{"formula": "Gd6NpO12", "sg": "R-3", "xc": "r2SCAN", "net magnetic moment [μB/atom]": 0.1}
{"formula": "C7H8Br3N", "sg": "P21/c", "xc": "r²SCAN+rVV10", "volume [Å³/atom]": 12}